DFT results

Compound, Space group, Method, Remark, Alloy formation enthalpy from the P21/m parent compounds LaAlSe2 and LaAlS2 [meV per atom]
ordered LaAlSe0.5S1.5, Pm, HSE, doubtful: it includes the strain energy of another functional's geometry, 14.49
LaAlSeS, Pm, r²SCAN, doubtful: the cell and its end members may not have kept one structure, 13.09